We ran DFT-r2SCAN on a Sn–Ca defect pair (Sn(Hf)–Ca(Hf)) in monoclinic hafnium oxide in P2_1/c, No. 14 (remark: the host may rearrange around Ca_Hf–Sn_Hf(0)) and found that its metastable acceptor ionization energy (0/-) is 0.55 eV.